First-principles data

Calculations on C on N's site next to Ga on Al's site in wurtzite AlN (P63mc) (charge 0, spin 1/2, about C1 symmetry, nucleus: N with 4 Al at 1.89 to 1.91 Å, 3.11 Å from the atom with the most spin) with HSE06 yield a smallest-magnitude principal value of the ¹⁴N hyperfine tensor of 2.74 MHz, a principal component of A(¹⁴N) with the second-largest magnitude of 2.76 MHz, an A(¹⁴N) principal value (largest in magnitude) of 11.0 MHz and a core spin-polarisation contribution to the ¹⁴N Fermi contact term of -2.59 MHz.